Simulation summary

Compound, System, Method, Remark, Distance from Si to its nearest bonded N neighbour [angstrom], Longest Si–N bond length [angstrom], Distance from surface Si to the bonded F atom of the adsorbate [angstrom]
clean β-Si3N4(0001) surface, "surface Si atom (bonded to 3 N, and to F of the adsorbate; 0.2 Å below the adsorbate-free surface's top heavy atom; one of 3 alike) beside reacted NF3 (split into N (on N) and 3 × F (on Si)), adsorbed at a surface density of 0.67 × 10¹⁴ per cm²", r2SCAN+rVV10, "the surface is metastable, as it has a lower form; other products may be lower", 1.70, 1.73, 1.57